Computed values

F/Ir(100) with 0.9 F atoms nm⁻² adsorbed on the originally clean surface, cell area 1.18 nm² by RPBE//r2SCAN+rVV10 (remark: r2SCAN+rVV10 missed its lab check on level shifts) → E_vac − E_F 5.49 eV, work-function difference, modified minus unmodified surface 0.09 eV